First-principles data

- Ag24Sb7SiS32 (Cm): r2SCANh computed E_gap 0.0 eV
- In₄Bi₂O₉ (Pbam, no. 55): HSE computed E_gap 3.6 eV